compound; space group; functional; remark; result
RbCrS2O8; P-3, No. 147; mBJ; doubtful; directionally averaged hole effective mass (harmonic mean) 8.001 m0
C6H18Si2Po; C2/c, No. 15; r2SCAN+rVV10; -; formation energy per atom -0.22 eV per atom
molybdenum(IV) selenide; C2/m, No. 12; r2SCAN+rVV10; -; "shortest Mo nearest-neighbour distance 2.501 Å; distance from molybdenum to the furthest atom in its first coordination sphere 2.799 Å"
Zn3HgSe4; Pmm2, No. 25; HSE06; doubtful; directionally averaged hole effective mass (harmonic mean) 0.293 m0